When V_Si near the Si4O5N2/Si(001) interface (3.3 Å deep on the Si side of interface 2, 4 Si bonds at the site) is calculated with DFT (r2SCAN) (remark: one site in one model; includes a wider rearrangement of the stack; the carrier is trapped on other atoms nearby; its rebonding leaves an atom further out short of a bond; not converged with the cell's size; a broken-symmetry spin state; the same calculation in HSE06 missed its lab check), the thermodynamic charge-state transition energy (+1/0) from the top of the silicon valence band is 0.09 eV.